crystal, symmetry, case, theory, remark, result
Rh substituting for one Mo atom at a depth of 2.5 Å in Mo(111), -, -, rev-vdW-DF2, this method missed its lab check on pure metals, substitution energy of Rh for Mo relative to bulk Rh and bulk Mo 0.62 eV; energy of segregation from the corresponding site 5.2 Å deep to this site (negative if favorable) 0.01 eV
MgZnO2, Pmc21, "Sn on Zn's site, an ordered alloy", r2SCAN with HSE06 band edges, an unsure finite-size correction; the host's gap may be too narrow, (2+/+) level relative to the valence band maximum 2.69 eV; (2+/+) level's depth below the conduction band minimum 1.17 eV
interstitial Be in amorphous TiSi, -, "relaxation started from the biggest holes in the network, averaged over sites", DFT (r2SCAN), a learned potential made the glass, magnetic moment of Be at the easiest hop's saddle 0 μB; d_NN(Be) at the saddle point of the lowest-barrier hop 2.13 Å
SiO2 on 4H-SiC(11-20), -, Si atom (bonded to 4 C at 1.87 to 1.95 Å; 3.0 Å from the defect's centre; 3.8 Å into the 4H-SiC from the interface) at a Si vacancy (charge -1; spin moment 1 μB; 2.2 Å into the 4H-SiC from the interface) in a stack, PBEsol ΔSCF on HSE06 geometries, atoms' shifts narrowly missed their lab check; one small model of the interface; the mean of any spin-split line; includes a wider rearrangement of the stack; atoms move off their sites; the frozen core made Si's shifts 12% too large in test molecules, Si 2p binding energy shift with respect to the same atom without the defect -0.28 eV
adsorbate-free cubic-phase TaN(100) with structural distortion, -, "C atom (bonded to 3 H and In) of intact adsorbed InMe3, coverage = 0.65/nm2", RPBE ΔSCF on r2SCAN+rVV10 geometries, "its lab check passed, but had no case like this; the thin slab distorts; the surface is metastable, as it has a lower form; the slab is probably too thin, so it may be 0.4 eV off; at best metastable, as a reacted form is lower", "C 1s core-level binding energy (CLBE, Fermi-level reference, aligned to one measured peak) 284.40 eV"
reconstructed F-terminated a-SiO2 surface, -, "one impact of a neutral 25 eV Ar atom, incident along the normal, aimed at a point 0.1 Å from the highest atom, which is F, on a line that passes 0.10 Å from F 0.8 Å above the top and 1.02 Å from Si 0.4 Å below the top, slab at 0 K", RPBE on r2SCAN geometries, "not checked against measurements; a longer run might end differently; the slab is thin for this impact; one trajectory, not a mean; a learned potential made the glass", residual energy change ΔE (relaxed slab and departed species at rest minus unperturbed slab and free projectile) 4.61 eV
[Hf(C7H4O3)(OH)4]2- (solvent: water), -, "octahedral, singlet, ligand bound by 1 carboxyl O and 1 phenolic O; ligand, in any protonation state: salicylate", B3LYP-D4/C-PCM with no outer waters, -, harmonic wavenumber of the highest-frequency mode 3843 cm-1
tetragonal magnesium fluoride, -, iron in an interstitial position, DD-RSH-CAM, -, minimum Fe–F interatomic distance in charge state +3 1.86 Å; minimum Fe–F interatomic distance in charge state +1 2.01 Å
β-silicon nitride, -, "carbon-on-silicon substitution next to a hafnium-on-silicon substitution, net spin moment: 1 μB for charge +1, 0 μB for charge 0, metastable defect configuration for charge +1", HISS, -, total mass-weighted distortion ΔQ (+1/0) 2.52 amu^½ Å; largest shift in atomic position between the relaxed +1 and 0 charge states 0.16 Å
m-ZrO2 (P21/c) with 1.56% N and 1.56% H on the anion sublattice, -, "Zr32O62NH supercell, zero stress", r2SCAN+rVV10, -, Born effective charge Z* of Zr (average) 5.28 e; Born effective charge Z* of O (average) -2.66 e; Born effective charge Z* of H (average) -0.91 e; Born effective charge Z* of N (average) -3.31 e
polar orthorhombic (Pca21) Hf0.25Zr0.75O2 with Ti on 6.25% of the cation sites, -, "stress-free, one quasi-random Zr23Hf7Ti2O64 cell, single domain, axis 1 the long one and 3 along the polarization as counted from fluorite", DFT (LDA), not checked against measurements, C11 390 GPa; C22 394 GPa; C33 376 GPa; C23 130 GPa; C13 119 GPa; C12 156 GPa
gas-phase ion-pair formation e⁻ + HfCl2(NMe2) → HfCl2⁻ + NMe2⁺ (rearranged) + e⁻, -, -, ωB97M-V//ωB97X-D3(BJ), not checked against measurements, 0 K thermochemical threshold energy 8.44 eV
rhombohedral perovskite LAO, -, "cobalt-on-aluminum substitution, minimum-energy configuration at every charge state", hybrid DFT (HSE06), "rough, as the host's stress is far from linear; the supercell may bias an open shell's anisotropy; a doubtful electronic state; not checked against measurements", "min eig(P_ij), elastic dipole tensor, q = +1, E_F − E_VBM = 0 (positive for expansion) -1.4 eV; middle eigenvalue of the elastic dipole tensor, charge state +1, E_F at the valence band maximum (positive for lattice expansion) -0.5 eV; largest elastic dipole eigenvalue at charge +1, Fermi energy at the valence-band maximum (positive if the lattice expands) -0.5 eV"
SiH2I2* dissociation into SiHI2* and H* on the Si-terminated (112) surface of tetragonal WSi2 with 5.6 preadsorbed I atoms per nm², -, slab cell with a surface area of 1.24 nm², r2SCAN+rVV10//rev-vdW-DF2, "the same calculation in rev-vdW-DF2 missed its lab check on clean surfaces' barriers; the layer has a lower arrangement that the search missed; the barrier may be too high, as the path starts above the reactants' lowest state; the surface itself rearranges; the layer rearranges into a higher form than its reference, and a lower one may exist; may include a further rebuilding of the surface; a lower path, on which other bonds change too, may exist; it binds differently on the clean surface", "transition-state energy relative to that on the clean surface, both referenced to the gas phase 2.38 eV"
an O vacancy in amorphous In-Zn oxide (In:Zn = 1:2), -, 156-atom sample no. 1, HSE06 + transition-state theory with r2SCAN prefactors, a learned potential made the glass; not checked against measurements, log10 of the defect diffusion coefficient in cm²/s for charge state +2 at 100 °C -18.9; log10 of the defect diffusion coefficient in cm²/s for charge state +2 at 200 °C -15.2; log10 of the defect diffusion coefficient in cm²/s for charge state +2 at 300 °C -12.8
gallium vacancy near the interface of SiO2 with the two polar faces of GaN, -, "d = 5.9 Å from interface 1 into GaN, (0001) Ga-face of GaN abutting SiO2, NN: 4 N", hybrid DFT (HSE06), one site in one model; not converged with the cell's size; an unsure charge correction; this method missed its lab check, vertical charge transition level above the GaN VBM (charge -1 → -2) 2.27 eV; relaxation energy after the vertical transition from charge -1 to -2 0.61 eV; vertical charge transition level above the GaN VBM (charge -2 → -1) 1.12 eV; relaxation energy after the vertical transition from charge -2 to -1 0.55 eV; mass-weighted distortion ΔQ (-1/-2) 2.0 amu^½ Å